Simulation summary

Q: What does r²SCAN give for ZnInGa2 [P21/m]?
A: The heat of formation is 0.1 eV/atom.